{"formula": "pseudomorphic Os film on Pd(111)", "xc": "RPBE", "remark": "the same calculation in r2SCAN+rVV10 missed its lab check on wetting; the program warned about an electronic state; the slab's magnetism may be an artefact", "formation energy per atom of monolayer 3 relative to the unstrained bulk metal [eV]": 0.01}
{"formula": "amorphous HfO2 surface with an OH density of 6.7 nm⁻²", "case": "reaction [C6H6N]* + MoO2Cl2 → Cl* + [C6H6N]MoO2Cl at a full inhibitor layer of aniline (bound by aniline + OH* → C6H6N* + H2O; 4.2 per nm²), less one molecule per cell,, 1.19 nm² of surface per supercell", "xc": "optB88-vdW//r2SCAN+rVV10", "remark": "not checked against measurements; in the adsorbed product the ligand only bridges to the surface; one patch of a glass that a learned potential made", "reaction energy to the adsorbed products, relative to the separated reactants [eV]": -0.39}
{"formula": "the reaction CH2CHCHCHO* → CH2CHCHCO* + H* on Ru(0001)", "xc": "harmonic transition-state theory on r2SCAN+rVV10//rev-vdW-DF2", "remark": "the same calculation in rev-vdW-DF2 missed its lab check on barriers", "log10 of the forward rate constant in s⁻¹ at 200 °C": 11.4, "log10 of the forward rate constant in s⁻¹ at 300 °C": 11.7, "log10 of the forward rate constant in s⁻¹ at 400 °C": 11.9, "log10 of the backward rate constant in site⁻¹ s⁻¹ at 300 °C and unit coverages": 7.8}
{"formula": "free-standing Hf0.5Zr0.5O2 slab (parent phase: polar orthorhombic Pca21, orientation: (010), cation layers: 6)", "case": "[001] polar axis, Hf and Zr on alternating atomic planes, pristine surfaces", "xc": "r2SCAN+rVV10", "remark": "not checked against measurements; the k-mesh can miss a band edge", "IP (average of both sides) [eV]": 7.39, "E_vac − E_CBM averaged over both faces [eV]": 3.21, "calculated bandgap (counting any surface states) [eV]": 4.19}
{"formula": "O_i in a-In-Ga-O (In:Ga = 1:5)", "case": "at a site where it rests at charge 0 as a peroxide ion, with O bonded to Ga at 1.88 Å, In at 2.13 Å, and O bonded to Ga at 1.96 Å, Ga at 1.98 Å, Fermi level at the conduction band minimum, against ½O2", "xc": "HSE06 hybrid DFT", "remark": "a learned potential made the glass; not checked against measurements, and a related check on crystals missed; a single hole may be bound too weakly; one site in one model", "formation energy in charge state -1 [eV]": -0.19}
{"formula": "BaSnO3 (perovskite)", "case": "single-domain (111) film, -2% epitaxial strain, C2/c phase, pseudocubic setting a ≤ b ≤ c, T = 0 K, fixed strain", "xc": "DFT-LDA", "remark": "not checked against measurements; its symmetry isn't settled", "mean static relative permittivity": 18.3, "out-of-plane ε(0)": 19.5, "static relative permittivity along the a axis": 18.4, "static dielectric constant along b": 18.4, "c-axis static dielectric constant": 18.1}
{"formula": "gas-phase ion-pair dissociation e⁻ + SnClI → SnI⁺ + Cl⁻ + e⁻", "xc": "PBE0-D3(BJ)//ωB97X-D3(BJ)", "remark": "not checked against measurements", "thermochemical threshold E_th(0 K) [eV]": 7.31}
{"formula": "otherwise H-covered Si(001) with a (2×1) reconstruction", "case": "reaction Si2H5* + H* → SiH2* + SiH4(g) (elimination from an adsorbed fragment; the group's SiH3 leaves with the other site's H) at neighbouring atoms of two dimers in one row (Si-Si2H5 and Si-H), slab model with a 2.36 nm² lateral cell", "xc": "RPBE//r2SCAN+rVV10", "remark": "not checked against measurements", "activation energy barrier (E_a) [eV]": 2.68, "reverse reaction barrier relative to the adsorbed product state [eV]": 1.57}
{"formula": "hydrogenated amorphous silicon carbide (SiC:H) with 42% H (modelled as Si40C44H60)", "case": "reaction Si-H + HCl → Si-Cl + H2 of one molecule with one Si-H bond, at one 1.49 Å bond picked for a low transition state, with the attacked Si bonded to 1 H and 3 C, and the leaving H to 1 Si", "xc": "r2SCAN+rVV10", "remark": "barely checked against measurements; the glass is a bond-switching model; probably about 0.2 eV too low, to judge by coupled cluster on molecules", "reaction barrier measured from the free molecule and the empty glass [eV]": 0.70, "reaction barrier measured from the molecule's most stable state beside the bond [eV]": 0.88}
{"formula": "gaseous FeOF2", "case": "name: difluorooxoiron", "xc": "B2GP-PLYP-D3(BJ)//ωB97X-D3(BJ)", "remark": "not checked against measurements", "vertical photodetachment energy of the anion [eV]": 4.49}
{"formula": "amorphous phase of In-Ga-Zn-O with 5:1:6 cation stoichiometry", "case": "O atom (bonded to 2 In and 2 Zn; 3.28 Å from the defect) at an O vacancy (charge 0; the missing O was bonded to 3 In and 1 Zn; nearest metals In at 1.5 Å, Zn at 1.8 Å, In at 2.3 Å, In at 2.9 Å and Zn at 3.3 Å)", "xc": "r2SCAN meta-GGA", "remark": "such values missed their lab check; a learned potential made the glass", "nuclear quadrupole coupling constant C_Q of ¹⁷O [MHz]": -2.30, "η (EFG)": 0.67}
{"formula": "gaseous Rh(OAc)3", "case": "name: tris(acetato)rhodium", "xc": "ωB97M-V without VV10//ωB97X-D3(BJ)", "remark": "not checked against measurements", "isotropic static electronic polarizability [Å³]": 19.0}